Computed values

Experimentally, unstrained Ni (fcc, Fm-3m) has an ordered moment of 0.6 μB (for Ni, 0 K, neutron diffraction).
Q: What does GGA-PBE give for Ni in Fm-3m (+1.5% shear strain between [110] and [001])?
A: The density of states within about 0.2 eV of the Fermi level is 1.694 states/eV per atom, the mean Fermi velocity is 2.751 10⁵ m/s, the spin polarisation near the Fermi level is -79.55 %, the largest spin moment on one atom is 0.627 μB, the energy relative to the unstrained cell is 1.004 meV/atom and the shear stress is 1.979 GPa.

Q: What does GGA-PBEsol give for SnHf3O8 in Cmmm?
A: The calculated smallest direct gap is 2.018 eV.